Q: What does GGA-PBE give for CuGeO2 (Cmc21) (-2% biaxial strain in the (001) plane)?
A: The lattice constant a is 3.880 Å, the lattice constant b is 5.270 Å, the lattice constant c is 9.335 Å, the density is 5.852 g/cm³, the mean distance to the nearest neighbour is 1.935 Å and the shortest distance from Cu to its first shell of neighbours is 1.979 Å.

Q: What does PBE+D3(BJ) give for trigonal MoTaS4 (P-3m1)?
A: The volume is 18 Å³/atom.

Task: estimate the PET-MAD-S 1.6 (machine-learned potential) result for tetragonal Sn4MgSeTe4 (I4mm) (remark: without LO-TO splitting).
Answer: highest zone-center phonon frequency 198 cm-1

Q: What does SevenNet-0 (machine-learned potential) give for tetragonal TiNb2N3 (I4/mmm)?
A: The shear modulus (Hill average) is 102.8 GPa, the Young's modulus (Hill average) is 275.1 GPa, the elastic constant C11 is 374.9 GPa, the elastic constant C12 is 252.8 GPa, the elastic constant C13 is 206.2 GPa and the elastic constant C33 is 464.6 GPa.